First-principles data

Compound & Space group & Case & Functional & Remark & Result \\
\hline
N on O's site in amorphous InGaZnO4 of low density (5.24 g/cm³) & - & at an O site originally bonded to Ga at 1.86 Å, Ga at 1.90 Å, Zn at 2.03 Å, Zn at 2.27 Å, Fermi level at the conduction band minimum, against ½N2 and ½O2 & DD-PBE0 & a learned potential made the glass; not checked against measurements, and a related check on crystals missed; one site in one model & defect formation energy, q = -1 2.85 eV \\
α-quartz SiO2 & P3221 & P on Si's site next to S on O's site, charge -1, C1 symmetry, local vibrational mode: the highest of 2 found about its light atoms, mostly of atoms other than the defect's P, in a phonon gap & r2SCAN & its lab check passed, but had no case like this; further local modes may be missing & ω_harm 970 cm⁻¹ \\
an extra Al atom in hydrogenated amorphous silicon carbide (SiC:H) with 42% H & - & Fermi level at mid-gap & DD-PBE0 on r2SCAN geometries & not checked against measurements; the glass is a bond-switching model; no lower charge was tried & minimum-energy charge state q 0.00 e \\
monoclinic HfO2 & P21/c & interstitial Ag, net spin 1 μB at charge +2 and 0 μB at charge +1 & HISS & the host also self-traps holes; such values missed their lab check & vertical PL energy, valence band hole captured by the defect at q = +1 0.41 eV; vertical excitation energy from the VBM to the defect level, initial charge state +2 3.61 eV \\
diamond cubic Si & - & complex formed by In at a substitutional site and Au at a substitutional site, spin state with total moment 1 μB for defect charge -1 and 0 μB for defect charge -2 & DD-r2SCAN & such values missed their lab check & E_opt (vertical), electron photoionization to the conduction band from charge -2 0.18 eV; vertical PL energy, valence band hole captured by the defect at q = -2 0.96 eV \\
0.5 ML O(3-fold hollow)/Mo(110)-(2×1) & - & C atom (bonded to 3 H and C; one of 2 alike) of intact adsorbed 3-hexyne, θ = 0.89 nm⁻² & r2SCAN on r2SCAN+rVV10 geometries & a bond of the surface opens & Bader effective charge of carbon in the ground state 0.01 e; QTAIM charge of C in the presence of the core hole, including the hole's charge -1.08 e; ΔN_Bader of the adsorbate (core-hole state minus ground state, overestimates charge transfer) 0.47; difference between the highest and lowest initial-state C 1s shifts of like atoms 0.09 eV \\
clean Ru(0001) & - & H2O adsorbed on a full inhibitor layer of benzaldehyde (bound by benzaldehyde → C7H5O* + ½ H2; 2.5 per nm²), 1.57 nm² of surface per supercell & transition-state theory on r2SCAN+rVV10 & this method missed its lab check on layers' densities and losses; includes a rearrangement of the surface & Arrhenius activation energy of molecular desorption at 250 °C 0.65 eV; log10 of the attempt frequency for molecular desorption in s⁻¹ at 250 °C 17.4; log10(k_des/s⁻¹) for molecular desorption at 150 °C 9.6; log10(k_des/s⁻¹) for molecular desorption at 250 °C 11.1; log10(k_des/s⁻¹) for molecular desorption at 350 °C 12.1; log10(k_des/s⁻¹) for molecular desorption at 450 °C 12.8 \\
amorphous In-Ga-Zn oxide (In:Ga:Zn = 2:2:1) & - & O atom (bonded to 3 Ga at 1.87 to 1.91 Å), defect-free, quenched sample 8 & HSE06 on r2SCAN geometries & such values missed their lab check; a learned potential made the glass & ¹⁷O quadrupolar coupling constant C_Q 5.49 MHz \\